Task: estimate the DFT (r2SCAN) result for BiMnLi in P4/nmm.
Answer: calculated direct gap E_g^dir 0.98 eV

Task: estimate the hybrid DFT (HSE06) result for lead hexaselenohypodiphosphate (Pb₂P₂Se₆) in P2₁/c.
Answer: calculated direct gap E_g^dir 2.50 eV

Task: estimate the r2SCANh result for MoP₂O₈ in C2.
Answer: calculated direct gap E_g^dir 4.46 eV and calculated density 3.44 g/cm^3

Task: estimate the hybrid DFT (HSE06) result for IrSiS in Pc.
Answer: calculated direct gap E_g^dir 1.82 eV

Q: What does hybrid DFT (HSE06) give for Th2N2Se in P-3m1?
A: The calculated direct gap E_g^dir is 2.47 eV and the calculated density is 9.44 g/cm^3.
As measured, it has a density of 9.43 g/cm³ (Ce2O2S type, X-ray density, X-ray diffraction).

Q: What does DFT (r2SCAN) give for yttrium niobate (YNbO₄) in P2/c?
A: The calculated direct gap E_g^dir is 4.19 eV.
As measured, YNbO4 (C2/c) has a band gap of 4.1 eV.

Q: What does r2SCAN+rVV10 give for AgYS2 in R-3m (no spin)?
A: The calculated direct gap E_g^dir is 2.55 eV.

Q: What does hybrid DFT (HSE06) give for lithium titanium silicate (Li₂TiSiO₅) in C2/c?
A: The calculated direct gap E_g^dir is 4.61 eV.

Task: estimate the hybrid DFT (HSE06) result for BiCaLi in Pnma.
Answer: calculated direct gap E_g^dir 1.04 eV

Task: estimate the r2SCANh result for barite-type barium selenate.
Answer: calculated direct gap E_g^dir 6.03 eV and calculated density 4.92 g/cm^3

Q: What does hybrid DFT (HSE06) give for Bi2Ge5S8 in Cm?
A: The calculated direct gap E_g^dir is 1.63 eV.

Q: What does hybrid DFT (HSE06) give for MoYN₃ in Pna2₁?
A: The calculated direct gap E_g^dir is 2.19 eV.

Q: What does hybrid DFT (HSE06) give for SnICl in Pmn2₁?
A: The calculated direct gap E_g^dir is 3.15 eV.

Q: What does hybrid DFT (HSE06) give for In₂CaRbP₃ in P4₂/mmc?
A: The calculated direct gap E_g^dir is 1.09 eV.

Q: What does r2SCANh give for HgSi₂O₅ in Cmm2?
A: The calculated direct gap E_g^dir is 4.45 eV, the calculated density is 4.67 g/cm^3 and the energy relative to competing phases is 148 meV per atom.

Task: estimate the r2SCANh result for ordered Na₀.₂₅Li₀.₇₅Cl in I4̄2m.
Answer: calculated direct gap E_g^dir 6.94 eV, calculated density 1.72 g/cm^3 and energy relative to competing phases 39 meV per atom